## CuBiO3 in Pnma, (100) surface, 13.2 Å film
HSE06 results
vacuum work function: 5.1 eV

## hexagonal VB2, (10-11) surface plane, 7.8 Å film
LDA results
DOS near E_F (about ±0.2 eV): 0.386 states/eV per atom

## trigonal SnGeSi4 in P-3m1, Ga_Sn, 1 in 6
PBEsol results
energy of substitution: -0.5 eV

## monoclinic K2NaInI4 in P2/m, neutral I_In, 32-atom cell, from the pure elements
HSE06 results
energy of formation: 1.4 eV

## Mn5Si3-type Nb5Si3, K_Nb (8-fold site), 1 in 20
HSE06 results
DOS near E_F (about ±0.4 eV): 0.485 states/eV per atom

## orthorhombic Sr4PdZn3 in Pmm2, Ga_Zn (site 3 of 3), 1 in 12
PBEsol results
DOS near E_F (about ±0.4 eV): 0.685 states/eV per atom

## Bi3AsS3 in P21/m, neutral Bi vacancy (next to 1 As and 6 S), 28-atom cell, from the pure elements
PBEsol results
energy of formation: 3.9 eV

## rhombohedral CrCl3 in R-3, Pt_Cr, 1 in 8
rev-vdW-DF2 results
cell spin magnetic moment: 22 Bohr magnetons
maximum local spin moment: 2.851 Bohr magnetons

## TaNbW2Se8 in P3m1, In substituting for W (site 2 of 2), 1 in 8
r²SCAN+rVV10 results
remark: doubtful: the cells may differ in a second way, such as a distortion that only some of them made, so their differences needn't come from the stated change
DOS near E_F (about ±0.4 eV): 0.469 states/eV per atom

## BiGaSe3 in P21/m, (010) surface, 11.7 Å film
SOGGA results
ionization energy: 5.4 eV

## trigonal NaCu4S4 in P-3m1, neutral V_Cu (4-fold site), 36-atom cell
PBEsol results
DOS near E_F (about ±0.4 eV): 0.307 states/eV per atom

## tetragonal ScNi2Al2 in P4/nmm, (1 0 0) surface plane, 3.8 Å film
HSE06 results
calculated VBM–CBM gap: 0.0 eV

## tetragonal LaPtPdGa2 in P4/nmm, (1 0 0) surface plane, 4.3 Å film
HSE12s results
remark: doubtful: it includes the strain energy of another functional's geometry
γ_surf: 1.2 J m-2

## hexagonal DyCd2 in P6/mmm
PBEsol results
formation energy: -0.4 eV atom⁻¹

## monoclinic Sc3Ta2NbC6 in C2/m, (0 1 0) surface plane, 9.5 Å film
HSE06 results
calculated VBM–CBM gap: 0.0 eV

## monoclinic La6PSb5 in C2/m
r2SCAN results
length of lattice vector a: 7.941 angstrom
unit-cell parameter b: 13.74 angstrom
unit cell dimension c: 7.932 angstrom
D_calc: 5.996 g/cm³
avg. NN distance r_NN: 3.174 angstrom
β (conventional cell): 109.5 deg